compound  case  functional  remark  ¹⁷O QCC (C_Q) [MHz]  quadrupole asymmetry parameter η
amorphous InGaZnO4 of low density (5.24 g/cm³)  O atom (bonded to 1 In, 1 Ga and 2 Zn; 3.48 Å from the defect) at interstitial H (charge +1; as a hydroxyl; nearest metals Ga at 2.5 Å, Ga at 2.6 Å, Zn at 2.6 Å, In at 2.7 Å and Ga at 2.9 Å)  r2SCAN meta-GGA  such values missed their lab check; a learned potential made the glass; the sign means little, as η is near 1  3.21  0.90